Computed values

[RPA, on RPBE's structures] TaW₇(110) surface [Im3̄m], sites: 1: adsorption energy of Cl in the RPA = -2.09 eV
[RPA, on RPBE's structures] ThCr2Si2-type ScCo₂Si₂(001) surface, sites: 1: adsorption energy of Cl in the RPA = -2.01 eV, adsorption energy of OH in the RPA = -1.21 eV, adsorption energy of Cl less that of OH in the RPA = -0.80 eV
[RPA, on RPBE's structures] TiNb₅C₆(111) surface [C2/m], sites: 1: adsorption energy of Cl in the RPA = -1.99 eV
[RPA, on RPBE's structures] Y₂Fe₅Ni₃B₂(0001) surface [P6mm], sites: 1: adsorption energy of Cl in the RPA = -2.38 eV
[the study of adsorption in the RPA (on RPBE's orbitals and r2SCAN's structures)] Y₂Ni₂Bi(010) surface [Cmmm], sites: 1: adsorption energy of Cl in the RPA = -1.96 eV, adsorption energy of OH in the RPA = -1.48 eV, adsorption energy of Cl less that of OH in the RPA = -0.48 eV
[RPA, on RPBE's structures] Zr₂N(0001) surface [P3̄m1], sites: 1: adsorption energy of Cl in the RPA = -3.11 eV